Tm2O3 (110) [Ia-3] on top of PbSe (110) [Fm-3m] / r2SCAN+rVV10 with HSE06 band edges (remark: 4f levels left out) / hole barrier from Tm2O3 into PbSe -2.48 eV
CdSnAs2 (110) [I-42d] on top of ZnTe (110) [F-43m] / hybrid DFT (HSE06) (remark: not checked against measurements) / hole barrier from CdSnAs2 into ZnTe 0.19 eV / electron barrier from ZnTe into CdSnAs2 -1.66 eV
GaSb (100) [F-43m] on top of MgSiAs2 (101) [I-42d] / r2SCAN+rVV10 with HSE06 band edges / hole barrier from GaSb into MgSiAs2 1.04 eV / electron barrier from MgSiAs2 into GaSb -0.10 eV
HfO2 (11-1) [P2_1/c] on top of La2SiO5 (010) [P2_1/c] / r2SCAN+rVV10 with HSE06 band edges / hole barrier from HfO2 into La2SiO5 0.18 eV / electron barrier from La2SiO5 into HfO2 -0.40 eV
WS2 (0001) [P6_3/mmc] on top of GdScO3 (110) [Pnma] / r2SCAN+rVV10 with HSE06 band edges (remark: 4f levels left out) / hole barrier from WS2 into GdScO3 0.48 eV / electron barrier from GdScO3 into WS2 -4.30 eV
KMgF3 (100) [Pm-3m] on top of MoS2 (0001) [P6_3/mmc] / r2SCAN+rVV10 with HSE06 band edges / hole barrier from KMgF3 into MoS2 -3.36 eV / electron barrier from MoS2 into KMgF3 4.99 eV
KN3 (100) [I4/mcm] on top of ZrO2 (111) [Fm-3m] / r2SCAN+rVV10 with HSE06 band edges / hole barrier from KN3 into ZrO2 0.39 eV / electron barrier from ZrO2 into KN3 0.91 eV
Fd-3m Ge(110) on P-4m2 Ga2AsP(100) [zincblende (110)] / r2SCAN+rVV10 with HSE06 band edges (remark: not checked against measurements) / hole barrier from Ge into Ga2AsP 0.82 eV / electron barrier from Ga2AsP into Ge -0.27 eV
ScPtSb (110) [F-43m] on top of PdS (101) [P4_2/m] / r2SCAN+rVV10 with HSE06 band edges / hole barrier from ScPtSb into PdS 1.07 eV / electron barrier from PdS into ScPtSb 0.96 eV
PbZrO3 (001) [Pbam] on top of ZnSnAs2 (100) [I-42d] / r2SCAN+rVV10 with HSE06 band edges / hole barrier from PbZrO3 into ZnSnAs2 -1.87 eV / electron barrier from ZnSnAs2 into PbZrO3 1.02 eV
CdSnP2 (100) [I-42d] on top of CdSnAs2 (100) [I-42d], lattice match 2 / r2SCAN+rVV10 (remark: not checked against measurements) / hole barrier from CdSnP2 into CdSnAs2 -0.29 eV / electron barrier from CdSnAs2 into CdSnP2 0.54 eV
Ga2AsP (100) [P-4m2] [zincblende (110)] on top of GaP (110) [F-43m] / r2SCAN+rVV10 with dielectric-dependent hybrid r2SCAN band edges (remark: not checked against measurements) / hole barrier from Ga2AsP into GaP 0.36 eV / electron barrier from GaP into Ga2AsP -0.10 eV